Computed values

Calculations on amorphous Ta34Al33Hf33 oxide with r²SCAN+rVV10 (remark: a learned potential made the glass) yield a mass density ρ_m of 7.081 g/cm³, a Young's modulus of elasticity of 124 GPa, an avg. CN of cations of 5.50, an average bond length of 1.980 Å and a formation energy E_f of -3.30 eV per atom.
With r²SCAN+rVV10, we obtain for amorphous Ge37Se42S21 (remark: a learned potential made the glass) a mass density ρ_m of 3.877 g/cm³, a Young's modulus of elasticity of 20.1 GPa, an average coordination number of 2.72, an average bond length of 2.344 Å and a formation energy E_f of -0.213 eV per atom.
With r²SCAN+rVV10, we obtain for a-Te-As-Ge (29 at.% As and 27 at.% Ge, balance Te) (remark: a learned potential made the glass) a mass density ρ_m of 5.230 g/cm³, a Young's modulus of elasticity of 24.4 GPa, an average coordination number of 2.84, an average bond length of 2.601 Å and a formation energy E_f of 0.0713 eV per atom.
With r²SCAN+rVV10, we obtain for a-AlHfON (34.3 at.% Al, 9.1 at.% Hf, 30.6 at.% O and 26 at.% N) (remark: a learned potential made the glass) a mass density ρ_m of 4.951 g/cm³, a Young's modulus of elasticity of 185 GPa, an avg. CN of cations of 4.51, an average bond length of 1.926 Å and a formation energy E_f of -2.40 eV per atom.
With r²SCAN+rVV10, we obtain for amorphous Ge25Sb25Te50 (remark: a learned potential made the glass) a mass density ρ_m of 5.788 g/cm³, a Young's modulus of elasticity of 28.1 GPa, an average coordination number of 2.88, an average bond length of 2.800 Å and a formation energy E_f of 0.0443 eV per atom.
Calculations on amorphous Si78Al22 oxynitride with 12% N with r²SCAN+rVV10 (remark: a learned potential made the glass) yield a mass density ρ_m of 2.476 g/cm³, a Young's modulus of elasticity of 93.1 GPa, an avg. CN of cations of 4.03, an average bond length of 1.667 Å and a formation energy E_f of -2.71 eV per atom.
With DFT (r2SCAN), we obtain for amorphous Zr67N33 (remark: a learned potential made the glass) a mass density ρ_m of 6.498 g/cm³, an average coordination number of 10.5, an average bond length of 2.874 Å and a formation energy E_f of -1.06 eV per atom.
With r²SCAN+rVV10, we obtain for amorphous aluminum niobium oxide (Nb/(Al+Nb) = 0.44) (remark: a learned potential made the glass) a mass density ρ_m of 3.985 g/cm³, a Young's modulus of elasticity of 111 GPa, an avg. CN of cations of 5.09, an average bond length of 1.893 Å and a formation energy E_f of -3.02 eV per atom.
Calculations on amorphous Si69Li26Zn5 oxide with r²SCAN+rVV10 (remark: a learned potential made the glass) yield a mass density ρ_m of 2.415 g/cm³, a Young's modulus of elasticity of 63.0 GPa, an avg. CN of cations of 3.90, an average bond length of 1.731 Å and a formation energy E_f of -2.82 eV per atom.
With r²SCAN+rVV10, we obtain for amorphous Si52Al29Zr10B9 oxynitride with 16% N (remark: a learned potential made the glass) a mass density ρ_m of 2.978 g/cm³, a Young's modulus of elasticity of 104 GPa, an avg. CN of cations of 4.18, an average bond length of 1.751 Å and a formation energy E_f of -2.69 eV per atom.
Calculations on amorphous Si64B36 oxide with r²SCAN+rVV10 (remark: a learned potential made the glass) yield a mass density ρ_m of 2.083 g/cm³, a Young's modulus of elasticity of 44.2 GPa, an avg. CN of cations of 3.63, an average bond length of 1.545 Å and a formation energy E_f of -2.82 eV per atom.
Calculations on a-ITZO (Sn:In:Zn = 69:23:8) with r²SCAN+rVV10 (remark: a learned potential made the glass) yield a mass density ρ_m of 6.555 g/cm³, a Young's modulus of elasticity of 118 GPa, an avg. CN of cations of 5.66, an average bond length of 2.079 Å and a formation energy E_f of -1.74 eV per atom.
Calculations on amorphous boron calcium oxide (Ca/(B+Ca) = 0.45) with r²SCAN+rVV10 (remark: a learned potential made the glass) yield a mass density ρ_m of 2.700 g/cm³, a Young's modulus of elasticity of 68.5 GPa, an avg. CN of cations of 4.73, an average bond length of 2.027 Å and a formation energy E_f of -2.97 eV per atom.
Calculations on a-IGTO (Sn:Ga:In = 34:33:33) with r²SCAN+rVV10 (remark: a learned potential made the glass) yield a mass density ρ_m of 6.331 g/cm³, a Young's modulus of elasticity of 121 GPa, an avg. CN of cations of 5.36, an average bond length of 2.050 Å and a formation energy E_f of -1.84 eV per atom.
With DFT (r2SCAN), we obtain for Ti-P-Ta-Zr metallic glass (24 at.% P, 15 at.% Ta and 15 at.% Zr, balance Ti) (remark: a learned potential made the glass) a mass density ρ_m of 6.885 g/cm³, an average coordination number of 11.9, an average bond length of 2.901 Å and a formation energy E_f of -0.611 eV per atom.
With a learned potential, we obtain for a-S-Ge-Si (24 at.% Ge and 13 at.% Si, balance S) a ρ_mass of 2.416 g/cm³, a total atom concentration of 35.24 atoms/nm³ and an average coordination number of 2.699.
With r²SCAN+rVV10, we obtain for amorphous Hf62Zr21La17 oxide (remark: a learned potential made the glass) a mass density ρ_m of 8.039 g/cm³, a Young's modulus of elasticity of 134 GPa, an avg. CN of cations of 6.57, an average bond length of 2.193 Å and a formation energy E_f of -3.73 eV per atom.
Calculations on amorphous Ge26Te35Se32S7 with r²SCAN+rVV10 (remark: a learned potential made the glass) yield a mass density ρ_m of 4.677 g/cm³, a Young's modulus of elasticity of 18.0 GPa, an average coordination number of 2.57, an average bond length of 2.497 Å and a formation energy E_f of -0.0874 eV per atom.
With r²SCAN+rVV10, we obtain for a-S-Sb-Ge (23 at.% Sb and 15 at.% Ge, balance S) (remark: a learned potential made the glass) a mass density ρ_m of 3.504 g/cm³, a Young's modulus of elasticity of 17.8 GPa, an average coordination number of 2.55, an average bond length of 2.381 Å and a formation energy E_f of -0.245 eV per atom.
Calculations on a-S-As-Ga (19 at.% As and 6 at.% Ga, balance S) with r²SCAN+rVV10 (remark: a learned potential made the glass) yield a mass density ρ_m of 2.747 g/cm³, a Young's modulus of elasticity of 15.5 GPa, an average coordination number of 2.33, an average bond length of 2.214 Å and a formation energy E_f of -0.0782 eV per atom.
With r²SCAN+rVV10, we obtain for a-SiZrON (35 at.% Si, 3.5 at.% Zr, 30.8 at.% O and 30.8 at.% N) (remark: a learned potential made the glass) a mass density ρ_m of 2.949 g/cm³, a Young's modulus of elasticity of 146 GPa, an avg. CN of cations of 4.14, an average bond length of 1.751 Å and a formation energy E_f of -1.96 eV per atom.
With r²SCAN+rVV10, we obtain for a-SiSrLaON (24.3 at.% Si, 9.9 at.% Sr, 7 at.% La, 38.9 at.% O and 20 at.% N) (remark: a learned potential made the glass) a mass density ρ_m of 3.948 g/cm³, a Young's modulus of elasticity of 88.8 GPa, an avg. CN of cations of 5.14, an average bond length of 2.178 Å and a formation energy E_f of -2.56 eV per atom.
With r²SCAN+rVV10, we obtain for amorphous As42Ge21Se37 (remark: a learned potential made the glass) a mass density ρ_m of 4.614 g/cm³, a Young's modulus of elasticity of 26.0 GPa, an average coordination number of 2.85, an average bond length of 2.445 Å and a formation energy E_f of -0.0442 eV per atom.
With r²SCAN+rVV10, we obtain for amorphous indium hafnium silicon oxide (Hf/(In+Hf+Si) = 0.19, Si/(In+Hf+Si) = 0.17) (remark: a learned potential made the glass) a mass density ρ_m of 6.575 g/cm³, a Young's modulus of elasticity of 104 GPa, an avg. CN of cations of 5.39, an average bond length of 2.070 Å and a formation energy E_f of -2.40 eV per atom.
Calculations on amorphous Hf70Y23Sr7 oxide with r²SCAN+rVV10 (remark: a learned potential made the glass) yield a mass density ρ_m of 8.214 g/cm³, a Young's modulus of elasticity of 127 GPa, an avg. CN of cations of 6.48, an average bond length of 2.197 Å and a formation energy E_f of -3.75 eV per atom.
Calculations on a-Te-Ge-S (38 at.% Ge and 16 at.% S, balance Te) with r²SCAN+rVV10 (remark: a learned potential made the glass) yield a mass density ρ_m of 4.878 g/cm³, a Young's modulus of elasticity of 22.6 GPa, an average coordination number of 2.78, an average bond length of 2.560 Å and a formation energy E_f of -0.0174 eV per atom.
With r²SCAN+rVV10, we obtain for amorphous hafnium silicon zirconium oxide (Hf0.71Si0.24Zr0.05O2) (remark: a learned potential made the glass) a mass density ρ_m of 7.478 g/cm³, a Young's modulus of elasticity of 123 GPa, an avg. CN of cations of 5.79, an average bond length of 2.029 Å and a formation energy E_f of -3.52 eV per atom.
Calculations on amorphous Si68Al26B6 oxynitride with 18% N with r²SCAN+rVV10 (remark: a learned potential made the glass) yield a mass density ρ_m of 2.588 g/cm³, a Young's modulus of elasticity of 109 GPa, an avg. CN of cations of 4.00, an average bond length of 1.682 Å and a formation energy E_f of -2.56 eV per atom.
Calculations on amorphous tantalum lanthanum hafnium oxide (La/(Ta+La+Hf) = 0.36, Hf/(Ta+La+Hf) = 0.05) with r²SCAN+rVV10 (remark: a learned potential made the glass) yield a mass density ρ_m of 7.420 g/cm³, a Young's modulus of elasticity of 86.9 GPa, an avg. CN of cations of 6.41, an average bond length of 2.213 Å and a formation energy E_f of -3.36 eV per atom.
With r²SCAN+rVV10, we obtain for a-Hf-Si-O (cation ratio Hf:Si = 76:24) (remark: a learned potential made the glass) a mass density ρ_m of 7.666 g/cm³, a Young's modulus of elasticity of 126 GPa, an avg. CN of cations of 5.79, an average bond length of 2.024 Å and a formation energy E_f of -3.52 eV per atom.
With r²SCAN+rVV10, we obtain for a-Ge-Se-Sb-S (27 at.% Se, 17 at.% Sb and 8 at.% S, balance Ge) (remark: a learned potential made the glass) a mass density ρ_m of 4.983 g/cm³, a Young's modulus of elasticity of 39.4 GPa, an average coordination number of 3.16, an average bond length of 2.521 Å and a formation energy E_f of -0.0371 eV per atom.
Calculations on amorphous tantalum hafnium aluminum oxide (Ta0.83Hf0.1Al0.07O2.38) with r²SCAN+rVV10 (remark: a learned potential made the glass) yield a mass density ρ_m of 7.458 g/cm³, a Young's modulus of elasticity of 97.6 GPa, an avg. CN of cations of 5.62, an average bond length of 1.970 Å and a formation energy E_f of -3.10 eV per atom.